Calculated properties

Compound, System, Method, Remark, Diagonal component of the surface stress tensor along the 6.08 Å cell edge (tension positive) [N/m], in-plane surface stress normal to the 6.08 Å lattice vector (positive = tensile) [N/m], Magnitude of the surface shear stress along the 6.08 Å cell edge [N/m]
free-standing (-201) nanosheet of β-Ga2O3 (C2/m) containing 6 layers of cations, "indexed on a 12.2 × 3.0 × 5.8 Å cell, 2×1 cell, with 1 × (3 O replaced by 2 N) on each face per 45 Å² cell", r²SCAN+rVV10, not checked against measurements, -1.10, -2.08, 0.21